DFT results

monoclinic WOBr3 (space group C2/m, monoclinic), nonmagnetic calculation / r2SCAN / mass per unit volume: 5.41 g/cm^3 / cohesive energy Ec: 4.06 eV atom⁻¹; vs experiment: WOBr3 (phase not stated): density 5.87 g/cm³
orthorhombic SrMg2Ag (space group Cmcm, orthorhombic) / PBE / mass per unit volume: 3.71 g/cm^3 / formation energy ΔEcp relative to the most competing phases: -31 meV/atom / cohesive energy Ec: 2.01 eV atom⁻¹ / electronic DOS g(EF): 0.58 per eV per atom
tetragonal PdAg5HgIn (space group P4/mmm, tetragonal) / r2SCAN / mass per unit volume: 11.18 g/cm^3 / formation energy ΔEcp relative to the most competing phases: 33 meV/atom / cohesive energy Ec: 2.77 eV atom⁻¹ / electronic DOS g(EF): 0.30 per eV per atom
orthorhombic RbNaCu2Br4 (space group I222, orthorhombic) / r2SCAN / mass per unit volume: 3.69 g/cm^3 / formation energy ΔEcp relative to the most competing phases: 41 meV/atom / cohesive energy Ec: 2.96 eV atom⁻¹